Formula  Symmetry  System  Method  Strain energy Es [meV per atom]  Average in-plane stress (tensile positive) [GPa]
ordered SnS₁.₅Se₀.₅  No. 11  biaxial ε∥ = -1.5%, (001) plane  PBE+D3(BJ)  4.767  -2.201